Simulation summary

[r2SCAN+rVV10] Cl/Si(100)-(2×1) (1 ML, one Cl per dimer atom), C atom (in CH3; bonded to 3 H, and to Si of the surface) of reacted AlHMe2 (split into CH4AlCl (with Cl from the slab, on Cl) and CH3 (on Si)), surface coverage 0.85 nm⁻² (remark: other products may be lower): bond length C-H = 1.09 Å, bond length C-Si (to the surface) = 1.87 Å, height above the adsorbate-free surface's top heavy atom = -0.1 Å
[HSE06] Pca2₁ HfO₂ with 3.12% La on cation sites and 1.56% H on anion sites, zero stress, single Hf₃₁LaO₆₃H SQS, single domain, axis 1 ∥ long axis, axis 3 ∥ P (fluorite reference) (remark: not checked against measurements): elastic constant C11 = 362 GPa, elastic constant C22 = 410 GPa, elastic constant C33 = 401 GPa, elastic constant C23 = 132 GPa, elastic constant C13 = 103 GPa, elastic constant C12 = 140 GPa